Calculated properties

[r2SCAN] Ca4Nb2O9 (001) (No. 14), terminated by a half layer of O, with CaO beneath: energy of occupied surface states above the valence band maximum = 0.83 eV, mean of the two principal surface stresses (tension positive) = -1.7 N/m